Computed values

Pb3ZrTi2O9 in Cmmm | PBEsol | atomic volume: 12.8 A^3/atom